Calculated properties

formula; measured; theory; heat of formation [eV atom⁻¹]
cadmoselite (CdSe); formation enthalpy = -136 kJ/mol; revPBE+D3(BJ); -0.54